First-principles data

rSCAN predicts that the (10-10) surface of Pt2Al3 [P-3m1] (10.9 Å film) has an E_vac − EF of 4.77 eV. optB88-vdW gives Ta2HfC3(010) [Immm, No. 71] (d_slab = 6.7 Å) an E_vac − EF of 3.58 eV. r²SCAN gives In(10-10) [P63/mmc, No. 194] (d_slab = 11.4 Å) an E_vac − EF of 3.93 eV. In experiments on In (tetragonal, In type, I4/mmm), the work function is 4.08 eV. PBEsol predicts that B19 PtTi(001) (d_slab = 9.6 Å) has an E_vac − EF of 3.93 eV. PBEsol gives Zr4CN(010) [Cmmm, No. 65] (d_slab = 15.3 Å) an E_vac − EF of 3.22 eV. WC predicts that TiWO4(100) [I-4m2, No. 119] (d_slab = 7.7 Å) has an E_vac − EF of 3.80 eV. PBEsol predicts that TaTiGe2Si2(110) [F222, No. 22] (d_slab = 6.3 Å) has an E_vac − EF of 4.66 eV. r²SCAN gives Ti3Hf(100) [Imm2, No. 44] (d_slab = 9.0 Å) an E_vac − EF of 3.27 eV. vdW-DF2 predicts that TiGeSi(001) [C2/c, No. 15] (d_slab = 4.3 Å) has an E_vac − EF of 3.81 eV. PBE predicts that an isolated sheet of Cu4SO3 has an E_vac − EF of 4.92 eV. PBE predicts that the (111) surface of Al3Ag [Pm-3m] (4.7 Å film) has an E_vac − EF of 4.26 eV. PBEsol predicts that Fe2LaAsN(100) [Cmcm, No. 63] (d_slab = 3.8 Å) (remark: doubtful) has an E_vac − EF of 3.53 eV. LAK predicts that the (100) surface of Ag2PdO2 [Immm] (9.2 Å film) has an E_vac − EF of 4.91 eV. PBE+D4 predicts that the (11-20) surface of SrCu2Ga [R-3m] (4.2 Å film) has an E_vac − EF of 3.31 eV. PW91 predicts that AlInScN3(11-20) [P3m1, No. 156] (d_slab = 4.7 Å) has an E_vac − EF of 4.35 eV. r2SCAN+SOC predicts that W2TaN3(11-20) [P-6m2, No. 187] (d_slab = 7.3 Å) has an E_vac − EF of 4.61 eV. PBE gives Bi substituting for Se (next to 6 Ge) in a sheet of ScGe2SbSe5 (5% Bi-doped) (remark: doubtful) an E_vac − EF of 4.81 eV. r2SCAN+D3(BJ)-ATM predicts that the (110) surface of LaIrP [I41md] (8.7 Å film) has an E_vac − EF of 3.38 eV. optB88-vdW gives the (110) surface of TiMoN [I41md] (4.4 Å film) an E_vac − EF of 3.87 eV. PBE predicts that the (0001) surface of Fe3Ni2 [R-3m] (4.1 Å film) has an E_vac − EF of 4.67 eV. PBE predicts that the (010) surface of WMoGe2Si2 [Amm2] (9.3 Å film) has an E_vac − EF of 4.32 eV. r2SCAN+rVV10 gives an isolated sheet of MoPI [P63mc, No. 186] (1-layer) (remark: doubtful) an E_vac − EF of 3.43 eV. PBEsol predicts that the (10-10) surface of α-Zr [P63/mmc] (16.5 Å film) has an E_vac − EF of 3.90 eV. Experimentally, Zr (P63/mmc) has a work function of 4.13 eV (thermionic emission). PBEsol predicts that a film, in (010) orientation, of TiSi (~8 Å thick, outermost Ti replaced by Hf) has an E_vac − EF of 3.65 eV. rev-vdW-DF2 predicts that Co3V(100) [I4/mmm, No. 139] (d_slab = 5.2 Å) (remark: doubtful) has an E_vac − EF of 4.81 eV. PBEsol gives CuAl(10-10) [R-3m, No. 166] (d_slab = 5.6 Å) an E_vac − EF of 4.44 eV. PBE predicts that Al2Ni(001) [Immm, No. 71] (d_slab = 8.0 Å) has an E_vac − EF of 4.13 eV. HSE06 predicts that trigonal Te(0001) (d_slab = 4.0 Å) has an E_vac − EF of 4.30 eV. In the lab, Te (P3121) shows a work function of 4.7 eV (polycrystal, preferred literature value). PBEsol gives the (001) surface of orthorhombic NiGe [Pnma] (5.8 Å film) an E_vac − EF of 4.33 eV. PBE gives MoZrHf2C4(010) [C2/m, No. 12] (d_slab = 8.1 Å) an E_vac − EF of 3.41 eV. PBE predicts that AlIn2P2Sb(010) [Imm2, No. 44] (d_slab = 6.3 Å) has an E_vac − EF of 4.55 eV. PBEsol gives Sc substituting for Zr in a sheet of ZrSe2 (site fraction 1/12) an E_vac − EF of 6.28 eV.